r²SCAN+rVV10 run on tetragonal BaZrN2(001) with a rhombohedral double perovskite Ba2BiSbO6(01-12) overlayer finished: work of separation W_sep = 2.52 J m⁻², minimum interfacial distance = 2.18 angstrom, interface dipole (ID) = 2.40 eV